First-principles data

Compound & Case & Functional & Remark & C_Q(¹⁷O) [MHz] \\
\hline
amorphous InGaZnO4 & O atom (bonded to 1 In and 2 Ga; 3.47 Å from the defect) at interstitial H (charge -1; as H on metal; nearest metals Ga at 1.8 Å, In at 2.0 Å, Zn at 2.3 Å, Ga at 2.9 Å and In at 3.2 Å) & LAK on r2SCAN geometries & such values missed their lab check; a learned potential made the glass; usually not the lowest form at this charge; includes a lasting rearrangement of the glass & 5.25 \\